Calculated properties

Crystal & Case & Theory & Remark & Dopant or impurity segregation energy, bulk Mo substitutional site as zero (negative if trapped) [eV] \\
\hline
Re at the Σ13 (510)[001] symmetric tilt grain boundary in bcc Mo & substituting on the most open Mo site, one solute atom per 0.76 nm² & r2SCAN & this method missed its lab check & 0.20 \\